formula, space group, case, theory, remark, result
NbMnPt14, P4/mmm, "point defect V_Pt× (site 3 of 5), 32-site supercell", hybrid DFT (HSE06), doubtful, total spin magnetic moment of the cell 16.68 Bohr magnetons
RuAgAuO5, Imm2, -, PBEsol+DMFT, -, largest local d moment surviving at long times in the paramagnet 0.006 Bohr magnetons; largest instantaneous d-electron local moment 1.509 Bohr magnetons
AgBiOSe, P4/nmm, "(101) surface, 11.0 Å film", DFT (PBEsol), -, EA 4.7 eV
Pb2SnMgTe4, P-1, -, DFT (r2SCAN), -, calculated band-gap energy 0.6 eV
stannite Cu2HgSnSe4, -, "Re on the Sn site, 1-in-4 replacement", DFT (r2SCAN), -, lattice parameter along the a axis 5.860 Å; lattice parameter c 11.31 Å; mean dopant–neighbour distance over the 4 closest atoms 2.374 Å; relative change in mean atomic volume -1.666 %
Pb3Sn2S4Se, C2, "point defect Cu_Pb (site 3 of 3), 1 of 15 replaced", DFT (r2SCAN), -, calculated energy of the lowest unoccupied state relative to the highest occupied state 0.000 eV
CuGe2As3, Cc, "(010)-oriented surface, 11.9 Å thick", HSEsol, -, surface energy per unit area 0.8 J m-2
NbRu2Al, P4/mmm, "(110) surface, 4.4 Å film", DFT-LDA, doubtful: it includes the strain energy of another functional's geometry, surface energy per unit area 2.7 J m-2
LaRhGa, P4/nmm, "(100)-oriented surface, 4.3 Å thick", r²SCAN+D3(BJ)+SOC, -, electron work function 3.3 eV
Ba3GaO5, I4/mcm, "neutral Ba vacancy (8-fold site), 36-atom cell, from the pure elements", hybrid DFT (HSE06), doubtful: it includes the strain energy of another functional's geometry, defect formation energy 9.7 eV
Hf2TaSe3Te3, P1, -, DFT (r2SCAN), -, density of states within about 0.4 eV of the Fermi energy 0.371 states/eV per atom
NiAs-type PdTe, -, -, DFT (PBEsol), doubtful, density of states within about 0.4 eV of the Fermi energy 0.436 states/eV per atom
Bi3AsSe3, P21/m, -, MACE-MPA-0+D3(BJ) (machine-learned potential), -, softest optical mode frequency at q = 0 (negative if unstable) 21.17 cm^-1
2H-BaNiO3, P63/mmc, "(11-20) surface, 11.2 Å film", optB88-vdW, doubtful: it includes the strain energy of another functional's geometry, surface energy per unit area 1.2 J m-2
Ge2Sb4S3Te5, Cm, "In substituting for Ge (site 2 of 2), 1 in 6", r²SCAN+rVV10, -, substitutional energy -0.6 eV
GaAl4P4As, Cm, "(010)-oriented surface, 3.9 Å thick", TM, -, E_vac − E_VBM 5.9 eV
AuInSSe, Cm, -, DFT (r2SCAN), doubtful: this method may have relaxed the cell to another structure than the given one, V/N 27 A^3/atom
MgHf2Pd9, P4/mmm, "point defect Zn_Pd (site 2 of 4), 1 of 18 replaced", DFT (r2SCAN), -, density of states within about 0.4 eV of the Fermi energy 0.253 states/eV per atom
Y8Sn5Bi, I-4, -, vdW-DF3-opt2, -, density of states within about 0.4 eV of the Fermi energy 0.688 states/eV per atom
AgBC4N4, P-43m, "point defect Ca_Ag, 1 of 4 replaced", hybrid DFT (HSE06), -, calculated largest Eg near the Fermi energy 5.149 eV; calculated energy of the lowest unoccupied state relative to the highest occupied state 0.148 eV; total spin magnetic moment of the cell 1 Bohr magnetons; maximum local spin moment 0.090 Bohr magnetons
Sc4Ag2CuAl, R-3m, "point defect Au_Ag, 1 of 8 replaced", vdW-DF3-opt1, doubtful: it includes the strain energy of another functional's geometry, substitutional energy -1.1 eV
Sr3ScRhO6, R-3c, "point defect Na_Sr, 1 of 12 replaced", DFT (r2SCAN), -, calculated largest Eg near the Fermi energy 2.658 eV; calculated energy of the lowest unoccupied state relative to the highest occupied state 0.000 eV
CaHgI2, R-3m, -, WC, doubtful: it relaxed to a cell whose proportions differ from the given one's by over 8%, V/N 37 A^3/atom
Pt2AuZn, P4/mmm, -, hybrid DFT (HSE06), -, density of states within about 0.4 eV of the Fermi energy 0.297 states/eV per atom